Within a mean-field microkinetic model on rev-vdW-DF2 (worse than guessing on published processes), thermal ALD of Mo on Mo(111) from Mo((CH3)3CN)2(N(CH3)2)2, then H2 (doses: 10 Pa for 2 s then 100 Pa for 10 s, with 5 s purges) (remark: this model missed its lab check; the model has no sink for the precursor's carbon, so any that stays limits growth; no growth of Mo, with solid MoC favoured; that may be false, as this functional puts deposition too far uphill) is found to have a net Mo growth per cycle (300 °C) of 0.00 atoms/nm² and a net Mo growth per cycle (400 °C) of 0.00 atoms/nm².

the second intermediate in the aqueous cleavage of the Si-Si bond of SiH(NH2)2-SiH3 (a cluster model of silicon-rich nitride) by HF2⁻ (3 further explicit waters, etchant at 1 mol/L, associative path; at this point: adduct) was studied in B3LYP-D4/C-PCM, where its Si-Si distance (bond to the leaving group) equals 2.443 Å.

Within PBEsol, a single Ir adatom at an A step (with a square microfacet) of Rh(111) (remark: the same calculation in r2SCAN+rVV10 missed its lab check on metal adatoms; the adatom is metastable, as it's lower once it enters or rearranges the surface) is found to have an adsorption energy at the step's foot, from the free atom (negative if bound) of -7.468 eV.

Within r2SCAN, a N_P center in 3C-GaP is found to have a distance from the N atom to its nearest neighbour, Ga (charge 0) of 2.08 Å and a displacement of the N atom from the lattice site (charge 0) of 0.00 Å.

Within transition-state theory on HSE06-D3(BJ)//r²SCAN+rVV10, the reaction O-Hf(C5H5)(NMe2)2* → O-Hf(C5H5)(NMeCH2)* + HNMe2 (hydrogen transfer between ligands; following O-H* + HfCp(NMe2)3 → O-Hf(C5H5)(NMe2)2* + HNMe2; the grafted Hf is bonded to one O of the surface) on α-cristobalite SiO2(101) terminated by 4.9 non-geminal single silanol groups per nm² (slab model with a 1.63 nm² lateral cell) (remark: not checked against measurements) is found to have a log10 of the rate constant of crossing the barrier in s⁻¹ (100 °C) of -6.2, a log10 of the rate constant of crossing the barrier in s⁻¹ (200 °C) of -2.1, a log10 of the rate constant of crossing the barrier in s⁻¹ (300 °C) of 0.5 and a log10 of the rate constant of crossing the barrier in s⁻¹ (400 °C) of 2.3.

An N atom (in C6H18HfN3; bonded to 2 C and Hf) of the adsorbed product of the step O-H* + HfCp(NMe2)3 → O-Hf(NMe2)3* + CpH on hydroxylated (-111) surface of monoclinic HfO2 with 2.3 terminal and 2.3 bridging OH groups per nm² (adsorption density 0.76 nm⁻²) was studied in HSE06 ΔSCF on r²SCAN+rVV10 geometries (remark: its lab check passed, but had no case like this; the product may have lower forms), where its core-level N 1s binding energy (from the vacuum level of the adsorbate-free surface, calibrated to one measured line) equals 402.75 eV.

Within r²SCAN-D4//ωB97X-D3(BJ), H⁻ formation from gaseous GeH2Cl2 by electron-induced ion-pair dissociation, leaving GeHCl2⁺ (remark: not checked against measurements) is found to have a thermochemical threshold energy at 0 K of 10.87 eV.

polar orthorhombic (Pca21) HfO2 with Fe on 18.8% of the cation sites and compensating vacancies on 4.69% of the O sites (stress-free, one quasi-random Hf26Fe6O61 cell, single domain, axis 1 the long one and 3 along the polarization as counted from fluorite) was studied in PBEsol (remark: not checked against measurements; the gap is narrow, which makes responses unsure), where its piezoelectric constant e33 equals -1.38 C/m², its piezoelectric constant e31 equals -1.47 C/m², its piezoelectric constant e32 equals -1.38 C/m², its piezoelectric constant e15 equals -0.05 C/m² and its piezoelectric constant e24 equals 0.58 C/m².

Within r²SCAN+rVV10, wurtzite-structure AlN containing 25 at.% zinc and 25 at.% titanium relative to total cations (unstressed, disorder represented by a single Al24Zn12Ti12N48 quasirandom cell) is found to have a static permittivity perpendicular to c (at fixed strain) of 10.85 and a static permittivity along c (at fixed strain) of 13.20.

Within rev-vdW-DF2, substitutional Hf on the Mo site in freestanding 2H-MoSe2 monolayer (remark: not checked against measurements) is found to have a formation energy when neutral (from hcp Hf and bcc Mo) of -0.33 eV.

the V + Pt system (two neutral atoms in free space) (lowest electronic state found, relative to the separated-atom limit) was studied in scalar-relativistic MP2 (remark: not checked against measurements; lacks spin-orbit coupling, which matters here; far from CCSD(T), as second order isn't enough), where its interaction energy (1.4 Å apart) equals 13.50 eV, its interaction energy (1.5 Å apart) equals 5.332 eV and its interaction energy (1.6 Å apart) equals 0.576 eV.

Within LAK on r²SCAN geometries, an O atom (bonded to 3 Ga; 3.54 Å from the defect) at interstitial H (charge +1; as a hydroxyl; nearest metals Ga at 2.3 Å, Ga at 2.6 Å, Ga at 2.6 Å, Ga at 2.7 Å and Ga at 2.9 Å) in amorphous indium-gallium oxide (1:5 In:Ga) (remark: such values missed their lab check; a learned potential made the glass) is found to have a quadrupole coupling C_Q of ¹⁷O of 5.16 MHz.